gaseous Mo(vinyl)F5, name: pentafluoro(vinyl)molybdenum
functional: ωB97X-D3(BJ)
largest F–Mo–F bond angle: 139 deg

gaseous MoMeF3⁻, quartet, anion of: trifluoro(methyl)molybdenum
functional: ωB97X-D3(BJ)
largest F–Mo–F bond angle: 133 deg

gaseous Mo(tBu)F5⁻, doublet, anion of: (tert-butyl)pentafluoromolybdenum
functional: ωB97X-D3(BJ)
largest F–Mo–F bond angle: 170 deg